Simulation summary

otherwise bare AlN(10-10) surface, reaction Al(CH3)2* + H* → AlCH3* + CH4(g) (elimination from an adsorbed fragment; the group's CH3 leaves with the other site's H) at two bonded surface atoms (Al-H and N-Al(CH3)2), 1.23 nm² cell
functional: r²SCAN+rVV10
remark: not checked against measurements; a higher saddle may lie on the way; the forward barrier counts from a state in which a bond has already changed; the saddle covers only a later part of the step; the surface rearranged as it relaxed
activation barrier (from the start of the path): 2.19 eV

Mo (Im-3m, cubic), S adatom on the (110) surface, unreconstructed, with the step along [1-11], on the vicinal (5 4 -1) surface with terraces 11.5 Å wide, one S per 8.1 Å of step, with S in the terrace's middle, bonded to 4 Mo of the terrace
functional: PBEsol
height above the unrelaxed terrace: 1.62 Å
shortest S-Mo distance: 2.36 Å

bare Cu(111), band of the C-C stretch of CH3 bonded to C (mixed with the rock of CH3 bonded to C; skeletal bend at S bonded to C and two Cu; one mode per cell) at the reacting site after the step EtSH → SEt* + H* (EtSH dissociates at a bond to H), 0.9 nm² cell
functional: rev-vdW-DF2
remark: not checked against measurements; the product may have lower forms
infrared intensity (per cell, field normal to the surface): 0.0 km/mol

α-quartz GeO2, nearest-neighbor V(O)–Al(Ge) pair, charge 0, spin 1/2, about C1 symmetry, nucleus: O with 2 Ge at 1.74 to 1.78 Å, 1.78 Å from the atom with the most spin
functional: r²SCAN on HSE06 geometries
remark: the sign means little, as η is near 1
quadrupole coupling eQVzz/h of ¹⁷O: -6.42 MHz

Rh(acac)(CO)2 on Rh(211) pre-covered with 11.2 H atoms per nm², 1.78 nm² cell, acac: acetylacetonate
functional: optB88-vdW//rev-vdW-DF2
remark: the same calculation in rev-vdW-DF2 missed its lab check on clean surfaces; an adsorbed state may be short-lived
change in adsorption energy from the clean surface (positive if weaker): 1.22 eV

gas-phase protolysis SiH(N(CH3)2)3 + HI → SiI(N(CH3)2)3 + H2
functional: PBE0-D3(BJ)//ωB97X-D3(BJ)
reaction enthalpy at 298 K: -93.9 kJ/mol

rhombohedral LaAlO3 (R-3c), Ta on Al's site, with the pure elements as reservoirs
functional: r²SCAN with HSE06 band edges
remark: not checked against measurements
formation energy with Fermi level in mid gap: 0.20 eV
most stable charge with Fermi level in mid gap: 2 e

a-In-Zn-O (cation ratio In:Zn = 2:1), O atom (bonded to 3 In and 1 Zn at 2.01 to 2.35 Å), defect-free, quenched sample 5
functional: LAK on r²SCAN geometries
remark: such values missed their lab check; a learned potential made the glass
quadrupole coupling C_Q of ¹⁷O: 2.39 MHz

WSi2 (I4/mmm, tetragonal), isolated [100] nanowire with a diameter of 2.04 nm, made, 78 atoms per repeat, as W26Si52
functional: RPBE on rescaled r²SCAN geometries
remark: this method missed its lab check on elements' work functions
work function: 4.44 eV

As-substituted In2O3 (Ia-3, 3.12% of In atoms replaced, dopant density 9.5×10²⁰ cm⁻³), periodic array of neutral dopants, site beside 6 O, at the undoped r2SCAN lattice, site symmetry 1, no spin-orbit coupling
functional: r²SCAN
remark: not checked against measurements; another form is close in energy, and other methods may prefer it
calculated mean energy of the lowest impurity band in the gap (above the valence band edge): 0.06 eV
calculated bottom of the lowest impurity band in the gap (above the valence band edge): 0.05 eV
calculated top of the lowest impurity band in the gap (above the valence band edge): 0.080 eV
filling of the lowest impurity band in the gap: 100 %
share on As of the lowest impurity band in the gap: 0.0 %
share on As's neighbors of the lowest impurity band in the gap: 25 %

one adsorbed N atom on an Ir(110) substrate
functional: PBEsol
remark: not checked against measurements
adsorption energy from the free atom (negative if bound): -6.272 eV

F-terminated β-Ga2O3(010) (11.6 F/nm²), ligand transfer F* + AlCl(CH3)2 → Cl* + AlF(CH3)2, which hands Cl to a top Ga atom (originally bonded to 3 F and 2 O; already with 2 Cl in place of as many F), 1.37 nm² cell
functional: RPBE//r²SCAN+rVV10
remark: not checked against measurements; the surface is metastable, as it has a lower form
energy of the most strongly bound state found (relative to the separated reactants): -1.09 eV